Task: estimate the HSE06 result for La on Hf's site next to a vacancy of O in monoclinic HfO2 (P21/c) (charge -2, spin 1/2, on the O site with 3 Hf at a mean 2.08 Å, about C1 symmetry, nucleus: Hf with 7 O at 2.10 to 2.24 Å, 3.27 Å from the atom with the most spin).
Answer: spin density integrated over the atom's Voronoi cell 0.123 electrons, PAW-sphere s spin population of the atom 0.001 electrons, integrated p spin density inside the atomic PAW sphere 0.002 electrons and N_d↑ − N_d↓ in the atom's PAW sphere 0.099 electrons

Task: estimate the PBEsol on HSE06 geometries result for interstitial F next to interstitial H in monoclinic ZrO2 (P21/c) (charge +1, spin 1/2, about C1 symmetry, nucleus: F with 2 O at 2.14 to 2.31 Å and 3 Zr at 2.25 to 2.47 Å, part of the defect, 2.14 Å from the atom with the most spin).
Answer: spin density integrated over the atom's Voronoi cell 0.091 electrons

Task: estimate the r2SCAN on HSE06 geometries result for B on C's site next to B on C's site in 4H-SiC (P63mc) (4H polytype, charge -1, spin 1/2, on the quasi-cubic site of C and the quasi-cubic site of C, about Cs symmetry, nucleus: Si with 3 C at 1.89 to 1.91 Å and 1 B at 1.92 Å, 1.92 Å from the atom with the most spin, mean of 2 alike).
Answer: spin density integrated over the atom's Voronoi cell 0.000 electrons

Q: What does PBEsol on HSE06 geometries give for Pt on Si's site next to interstitial O in diamond cubic Si (Fd-3m) (charge -1, spin 1/2, about Cs symmetry, nucleus: Si with 4 Si at 2.36 to 2.37 Å, 5.92 Å from the atom with the most spin, mean of 2 alike) (remark: not a gapped ground state in this method; sensitive to the k-mesh)?
A: The spin density integrated over the atom's Voronoi cell is 0.023 electrons.

Q: What does HSE06 give for S replacing N (S_N) in β-Si3N4 (charge -2, spin 1/2, on the N site with 3 Si at a mean 1.74 Å, about C1 symmetry, nucleus: Si with 4 N at 1.70 to 1.75 Å, 5.49 Å from the atom with the most spin) (remark: this charge is never the stable one)?
A: The spin density integrated over the atom's Voronoi cell is 0.005 electrons, the PAW-sphere s spin population of the atom is 0.002 electrons and the integrated p spin density inside the atomic PAW sphere is 0.003 electrons.

Task: estimate the PBEsol on HSE06 geometries result for B replacing Si (B_Si) in alpha-quartz SiO2 (charge 0, spin 1/2, about C1 symmetry, nucleus: Si with 4 O at 1.61 to 1.62 Å, 3.54 Å from the atom with the most spin).
Answer: spin density integrated over the atom's Voronoi cell 0.000 electrons

Task: estimate the r2SCAN on HSE06 geometries result for La replacing Zr (La_Zr) in HfZrO4 (Pc, no. 7) (polar orthorhombic phase, Hf and Zr in alternate (001) planes, charge +1, spin 1, about C1 symmetry, nucleus: La with 8 O at 2.29 to 3.00 Å, part of the defect, 4.72 Å from the atom with the most spin) (remark: a lower, rearranged state exists; the defect's images may have set the spin's place).
Answer: spin density integrated over the atom's Voronoi cell 0.045 electrons

Task: estimate the PBEsol on HSE06 geometries result for a native P interstitial (P_i) in zinc-blende InP (charge 0, spin 1/2, about Cs symmetry, nucleus: P with 1 P at 2.13 Å and 3 In at 2.52 to 2.62 Å, 2.13 Å from the atom with the most spin).
Answer: spin density integrated over the atom's Voronoi cell 0.189 electrons

Q: What does r2SCAN on HSE06 geometries give for a native Si interstitial (Si_i) in zinc-blende SiGe (an ordered alloy, charge +1, spin 1/2, about C1 symmetry, nucleus: Si with 4 Ge at 2.39 to 2.41 Å, 3.29 Å from the atom with the most spin) (remark: this charge is never the stable one; sensitive to the k-mesh)?
A: The spin density integrated over the atom's Voronoi cell is 0.011 electrons.

Q: What does r2SCAN on HSE06 geometries give for interstitial H (H_i) in hexagonal La2O3 (charge 0, spin 1/2, about D3d symmetry, nucleus: La with 7 O at 2.35 to 2.75 Å, 4.81 Å from the atom with the most spin, mean of 6 alike) (remark: this charge is never the stable one)?
A: The spin density integrated over the atom's Voronoi cell is 0.004 electrons.

Task: estimate the HSE06 result for Ti on Ga's site in wurtzite GaN (P63mc) (charge 0, spin 1/2, about Cs symmetry, nucleus: Ga with 4 N at 1.94 to 1.95 Å, 3.2 Å from the atom with the most spin, mean of 2 alike).
Answer: spin density integrated over the atom's Voronoi cell 0.005 electrons, PAW-sphere s spin population of the atom 0.003 electrons and integrated p spin density inside the atomic PAW sphere 0.003 electrons

Task: estimate the PBEsol on HSE06 geometries result for a gallium–oxygen divacancy (V_Ga–V_O) in InGaZnO4 (P2/m, no. 10) (Ga and Zn ordered in rows, charge 0, spin 1/2, on the O site with 2 Ga and 2 Zn at a mean 1.99 Å, about C1 symmetry, nucleus: Ga with 5 O at 1.87 to 2.17 Å, 1.88 Å from the atom with the most spin).
Answer: spin density integrated over the atom's Voronoi cell -0.007 electrons

Task: estimate the r2SCAN on HSE06 geometries result for a native P interstitial (P_i) in zinc-blende GaP (charge 0, spin 1/2, about Cs symmetry, nucleus: Ga with 4 P at 2.36 to 2.37 Å, 5.42 Å from the atom with the most spin, mean of 2 alike).
Answer: spin density integrated over the atom's Voronoi cell 0.010 electrons

Task: estimate the DD-PBE0 on HSE06 geometries result for the complex formed by B replacing Si and a vacancy on the N sublattice (B_Si–V_N) in sinoite (Si2N2O) (charge -1, spin 1/2, about C1 symmetry, nucleus: Si with 1 O at 1.62 Å and 3 N at 1.73 to 1.74 Å, 2.91 Å from the atom with the most spin) (remark: this charge is never the stable one).
Answer: spin density integrated over the atom's Voronoi cell 0.008 electrons

Q: What does PBEsol on HSE06 geometries give for O replacing As (O_As) in zinc-blende GaAs (F-43m, no. 216) (charge 0, spin 1/2, about C3v symmetry, nucleus: Ga with 4 As at 2.45 to 2.46 Å, 4.05 Å from the atom with the most spin, mean of 3 alike) (remark: this charge is never the stable one)?
A: The spin density integrated over the atom's Voronoi cell is 0.022 electrons.